{"compound": "HgSc₄As₄Se", "space_group": "R3m", "system": "-1.5% strain applied along the [112̄0] axis", "method": "SevenNet-l3i5 (machine-learned potential)", "energy relative to the unstrained structure [meV atom⁻¹]": 0.256, "stress along the uniaxial loading direction (positive for tension) [GPa]": -0.194}
{"compound": "Ga2O3", "space_group": "Pbcn", "system": "+2% biaxial strain in the (100) plane", "method": "r2SCAN meta-GGA", "energy relative to the unstrained structure [meV atom⁻¹]": 7.766, "mean biaxial stress (tension positive) [GPa]": 6.457}
{"compound": "MgCdSTe", "space_group": "Pmm2", "system": "-4.5% (001) biaxial strain", "method": "r2SCAN meta-GGA", "energy relative to the unstrained structure [meV atom⁻¹]": 18.67, "mean biaxial stress (tension positive) [GPa]": -2.358}
{"compound": "TaCo2Al", "space_group": "Fm-3m", "system": "-2.25% uniaxial strain along [110], other dimensions held", "method": "SevenNet-0 (machine-learned potential)", "energy relative to the unstrained structure [meV atom⁻¹]": 4.706, "stress along the uniaxial loading direction (positive for tension) [GPa]": -5.418}
{"compound": "HfZrS3Te", "space_group": "Cm", "system": "-0.75% biaxial strain in the (100) plane", "method": "HSE06+D3(BJ)", "energy relative to the unstrained structure [meV atom⁻¹]": 1.284, "mean biaxial stress (tension positive) [GPa]": -1.162}
{"compound": "Y₂ScInN₄", "space_group": "P4mm", "system": "+2% equibiaxial strain in (001), other strain components zero", "method": "GGA-PBEsol", "energy relative to the unstrained structure [meV atom⁻¹]": 12.16, "mean biaxial stress (tension positive) [GPa]": 7.251}
{"compound": "zinc-blende CdSe", "space_group": "F-43m", "system": "+2.4% biaxial strain in the (110) plane", "method": "r2SCAN meta-GGA", "energy relative to the unstrained structure [meV atom⁻¹]": 7.537, "mean biaxial stress (tension positive) [GPa]": 1.872}
{"compound": "NaBC", "space_group": "P6₃/mmc", "system": "+3% equibiaxial strain in (0001), other strain components zero", "method": "GGA-PBEsol", "energy relative to the unstrained structure [meV atom⁻¹]": 27.83, "mean biaxial stress (tension positive) [GPa]": 14.81}